DFT results

Ag impurity in the Σ7 (0001) twist GB of hcp Ru, substituting for Ru 3.2 Å from the boundary plane, one solute atom per 1.33 nm² by r²SCAN (remark: this method missed its lab check) => dopant or impurity segregation energy, bulk Ru substitutional site as zero (negative if trapped) 0.11 eV